Q: What does r2SCAN meta-GGA give for monoclinic Pt5Ge2 (platinum germanide) (space group C2/c, no. 15)?
A: The absorption of a small sphere in water (400 to 700 nm) is 16 μm²/μm³ and the absorption of a small sphere in water (700 to 1350 nm) is 4.4 μm²/μm³.